First-principles data

With HISS, we obtain for the oxygen vacancy near the interface between a HfO₂/SiO₂ stack and Si₀.₇₅Ge₀.₂₅(001) strained to the silicon lattice (in amorphous SiO₂, 0.1 Å from interface 1, where SiO₂ meets the top (001) surface of Si₀.₇₅Ge₀.₂₅) (remark: one site in one model; shallow levels aren't counted) a stable charge state across the Si₀.₇₅Ge₀.₂₅ band gap of 0.00 e. Calculations on a regular Si-Si bond near the interface of SiO2 on Si0.75Ge0.25(001) strained to Si (1.4 Å into the Si0.75Ge0.25 from interface 1, at a site bonded to 1 O + 3 Si) with TASK (remark: one site in one model; shallow levels aren't counted) yield a stable charge state across the Si₀.₇₅Ge₀.₂₅ band gap of 0.00 e.